Calculated properties

Q: What does a mean-field microkinetic model on rev-vdW-DF2 (worse than guessing on published processes) give for the thermal ALD cycle Ru(dmbd)(CO)3 / purge / HCOOH / purge for Ru on Ru(0001) (doses: 10 Pa for 2 s then 100 Pa for 10 s, with 5 s purges, dmbd: 2,3-dimethylbutadiene) (remark: this model missed its lab check; the model has no sink for the precursor's carbon, so any that stays limits growth; self-limited growth)?
A: The net per-cycle Ru growth at 400 °C is 2.9 atoms/nm².